{"formula": "Mg2K3RbSb2", "sg": "P4mm", "xc": "r2SCAN, for the best-conducting or the mean polarisation", "remark": "above a zero of ε1 at 0.32 eV that is too damped to count", "lowest plasmon excitation energy (polarization-averaged or polarized along the best-conducting direction) [eV]": 1.16}
{"formula": "Ga8Ge2O15", "sg": "C2/m", "case": "wavelength: 633, thickness: 10", "xc": "r2SCAN, for the best-conducting or the mean polarisation", "lowest plasmon excitation energy (polarization-averaged or polarized along the best-conducting direction) [eV]": 2.01, "ħω at interband Im ε = 1 (best-conducting or mean polarization) [eV]": 4.78}
{"formula": "Tl3TaS2", "sg": "P-6m2", "xc": "r2SCAN+rVV10, for the best-conducting or the mean polarisation", "remark": "above a zero of ε1 at 3.73 eV that is too damped to count", "lowest plasmon excitation energy (polarization-averaged or polarized along the best-conducting direction) [eV]": 10.98}
{"formula": "Ir2MgO6", "sg": "P321", "xc": "r2SCAN, for the best-conducting or the mean polarisation", "remark": "above a zero of ε1 at 2.06 eV that is too damped to count", "lowest plasmon excitation energy (polarization-averaged or polarized along the best-conducting direction) [eV]": 8.74}
{"formula": "ZnLiKSbP", "sg": "P4/nmm", "xc": "r2SCAN, for the best-conducting or the mean polarisation", "remark": "above a zero of ε1 at 2.21 eV that is too damped to count", "lowest plasmon excitation energy (polarization-averaged or polarized along the best-conducting direction) [eV]": 12.91}
{"formula": "TmCaS2", "sg": "Fd-3m", "xc": "r2SCAN, for the best-conducting or the mean polarisation", "lowest plasmon excitation energy (polarization-averaged or polarized along the best-conducting direction) [eV]": 2.26}
{"formula": "MgLi3S8", "sg": "R-3", "case": "wavelength: 633, thickness: 10", "xc": "r2SCAN, for the best-conducting or the mean polarisation", "lowest plasmon excitation energy (polarization-averaged or polarized along the best-conducting direction) [eV]": 1.46}
{"formula": "tantalum carbosulfide", "sg": "P-3m1", "xc": "r2SCAN, for the best-conducting or the mean polarisation", "remark": "above a zero of ε1 at 1.80 eV that is too damped to count", "lowest plasmon excitation energy (polarization-averaged or polarized along the best-conducting direction) [eV]": 22.67}